Simulation summary

DFT (PBEsol) gives RhCuAl2 (space group Fm-3m, cubic) (remark: doubtful) a resistivity at 300 K of 12 μΩ cm.